[HSE06] O_i near Al2O3/As-terminated In0.5Ga0.5As(001), 0.4 Å into the In0.5Ga0.5As from interface 1, the upper As-terminated (001) face of In0.5Ga0.5As against Al2O3, bonded to 3 Al at charge 0, bonded to 3 Al at charge -2 (remark: one site in one model; the glass itself may hold the carrier; the defect moves or rebonds away from this site; its depth differs with its charge; this method missed its lab check): defect transition level (-1/-2) above EV of In0.5Ga0.5As = 0.50 eV, trap depth below the In0.5Ga0.5As conduction band edge, -1/-2 transition = 0.02 eV, -1/-2 trap level above the valence band edge of amorphous Al2O3 = 4.52 eV, energy from the -1/-2 transition level up to the amorphous Al2O3 CBM = 0.92 eV